Simulation summary

Hf3Au2B4 (space group P-3m1) by DFT-r2SCAN → modulus of elasticity in shear 108 GPa, Young's modulus E 271 GPa
SrO (space group P63/mmc) by DFT-r2SCAN → modulus of elasticity in shear 51 GPa, Young's modulus E 129 GPa [experimental value: SrO (cubic, Fm-3m): Young's modulus 143 GPa (polycrystal, 293 K, isotropic average from single-crystal data); SrO (rocksalt, Fm-3m): shear modulus 59 GPa]
Ruddlesden-Popper distrontium stannate (space group I4/mmm), sodium on the strontium site by derived from HSE06, and from the study of a defect (r²SCAN, against HSE06's band edges, with one trapped carrier's self-interaction removed) → energy separation between the dopant's acceptor level and the closer band edge 1.13 eV
Ca₄ScGaAl₂O₁₀ (space group P2₁/c), (011) surface plane by DFT-r2SCAN → surface energy 1.38 J/m²
Ag₇RhP₈N₁₆ (space group P2) by r²SCANh → volume per atom 10.9 A^3/atom
Rb₂GeBr₄ (space group Pnma) by DFT-r2SCAN → calculated minimum direct band gap 3.60 eV
K₂TaNbO₆ (space group Amm2) by DFT-HSE06 → calculated minimum direct band gap 3.72 eV, bandgap calculated with spin–orbit coupling (SOC) 3.44 eV [experimental value: KTa0.5Nb0.5O3 (alloy): band gap 3.6 eV]
PdCu₄₇Ge₆ (space group P6̄) by DFT-r2SCAN → formation energy from the elements 0.00 eV atom⁻¹